Calculated properties

| compound | space group | functional | me* [m₀] |
|---|---|---|---|
| C₂H₆Zn | P2₁/c, no. 14 | r2SCAN+rVV10 | 1.20 |
| SrMgGe | Pnma, no. 62 | r2SCAN | 0.29 |
| Cs₂TlAg₃Cl₆ | P4/mmm, no. 123 | r2SCAN+rVV10 | 0.47 |
| Ba₂ZrTiS₆ | R3̄m, no. 166 | r2SCAN | 0.30 |